First-principles data

compound	space group	method	result	expt.
Mn$_{3}$Pd$_{5}$	Cmmm	r²SCAN	density 9.73 g/cm3; decomposition energy ΔE$_{d}$ (compound minus competing phases) 2 meV/atom; crystal binding energy relative to isolated atoms 4.25 eV/atom; density of states at the Fermi level 0.29 per eV per atom	-
TcRu$_{3}$	P6$_{3}$/mmc	r²SCAN	density 12.21 g/cm3; decomposition energy ΔE$_{d}$ (compound minus competing phases) -20 meV/atom; crystal binding energy relative to isolated atoms 6.36 eV/atom; density of states at the Fermi level 0.73 per eV per atom	-
ZrNb$_{3}$C$_{4}$	R$\bar{3}$m	r2SCAN+rVV10	density 7.48 g/cm3; decomposition energy ΔE$_{d}$ (compound minus competing phases) 3 meV/atom; crystal binding energy relative to isolated atoms 7.91 eV/atom; density of states at the Fermi level 0.33 per eV per atom	-
orthorhombic diruthenium trisilicide	-	r²SCAN	density 6.93 g/cm3; decomposition energy ΔE$_{d}$ (compound minus competing phases) -20 meV/atom; crystal binding energy relative to isolated atoms 5.94 eV/atom	density 6.95 g/cm³ (orthorhombic Ru2Ge3 type, X-ray density)
titanium tritelluride (TiTe$_{3}$)	P2$_{1}$/m	rev-vdW-DF2	density 6.65 g/cm3; decomposition energy ΔE$_{d}$ (compound minus competing phases) 26 meV/atom; density of states at the Fermi level 0.39 per eV per atom	-
MgCd$_{2}$S$_{3}$	Cmc2$_{1}$	r2SCAN+rVV10	density 3.96 g/cm3; decomposition energy ΔE$_{d}$ (compound minus competing phases) 17 meV/atom; crystal binding energy relative to isolated atoms 3.36 eV/atom	-
Mg$_{2}$MnNb$_{2}$O$_{8}$	C2/c	r2SCAN+U	density 4.68 g/cm3; decomposition energy ΔE$_{d}$ (compound minus competing phases) 4 meV/atom	-
CaNb$_{31}$N$_{32}$	Pm$\bar{3}$m	r²SCAN	density 8.11 g/cm3; decomposition energy ΔE$_{d}$ (compound minus competing phases) 221 meV/atom; crystal binding energy relative to isolated atoms 6.65 eV/atom; density of states at the Fermi level 0.47 per eV per atom	-